{"compound": "AuThTe5", "space_group": "Cmcm", "method": "r2SCAN+rVV10", "net spin moment [μB per atom]": 0.00}
{"compound": "KPt", "space_group": "P6_3/mmc, hexagonal", "method": "r2SCAN+rVV10", "net spin moment [μB per atom]": 0.00}
{"compound": "CsBaIrH6", "space_group": "F-43m, cubic", "method": "r²SCAN", "net spin moment [μB per atom]": 0.00}
{"compound": "Rb3YF6", "space_group": "R-3, rhombohedral", "method": "r²SCAN", "net spin moment [μB per atom]": 0.00}
{"compound": "RbHgI3", "space_group": "Ama2, orthorhombic", "method": "r2SCAN+rVV10", "net spin moment [μB per atom]": 0.00}
{"compound": "Rb4Cl", "space_group": "R-3m, rhombohedral", "method": "rev-vdW-DF2", "net spin moment [μB per atom]": 0.00}
{"compound": "yttrium iodide", "space_group": "R-3, rhombohedral", "method": "r2SCAN+rVV10", "net spin moment [μB per atom]": 0.00}
{"compound": "TlCrSe2", "space_group": "P-3m1, trigonal", "method": "r2SCAN+rVV10", "remark": "the magnetic order is undecided", "net spin moment [μB per atom]": 0.00}